First-principles data

a free-standing (011) film of 8 cation layers cut from polar orthorhombic (Pca21) HfO2 (polar axis c, with 1 × (F⁻ added on the positive face and H⁺ added on the negative face) per 37 Å² cell) was studied in r²SCAN+rVV10 (remark: not checked against measurements), where its cation layer 1–2 spacing (numbering from the +P face) equals 1.390 Å, its cation layer 2–3 spacing (numbering from the +P face) equals 1.965 Å, its cation layer 3–4 spacing (numbering from the +P face) equals 1.721 Å, its cation layer 4–5 spacing (numbering from the +P face) equals 1.820 Å, its cation layer 5–6 spacing (numbering from the +P face) equals 1.737 Å and its cation layer 6–7 spacing (numbering from the +P face) equals 1.861 Å.

Within r²SCAN+rVV10, a polar o-phase (Pca21) ZrO2 (111) film with 5 layers of metal ions and vacuum on both sides (polar axis c, at -1.5% biaxial strain, bare) (remark: not checked against measurements) is found to have a cation layer 1–2 spacing (numbering from the +P face) of 3.019 Å, a cation layer 2–3 spacing (numbering from the +P face) of 3.030 Å, a cation layer 3–4 spacing (numbering from the +P face) of 3.032 Å and a cation layer 4–5 spacing (numbering from the +P face) of 3.017 Å.

a free-standing (101) film of 8 cation layers cut from polar orthorhombic (Pca21) Hf0.5Zr0.5O2 (polar axis c, Hf and Zr in alternate planes, with 1 × (F⁻ added on the positive face and H⁺ added on the negative face) per 37 Å² cell) was studied in r²SCAN+rVV10 (remark: not checked against measurements), where its cation layer 1–2 spacing (numbering from the +P face) equals 1.664 Å, its cation layer 2–3 spacing (numbering from the +P face) equals 1.831 Å, its cation layer 3–4 spacing (numbering from the +P face) equals 1.819 Å, its cation layer 4–5 spacing (numbering from the +P face) equals 1.827 Å, its cation layer 5–6 spacing (numbering from the +P face) equals 1.784 Å and its cation layer 6–7 spacing (numbering from the +P face) equals 1.907 Å.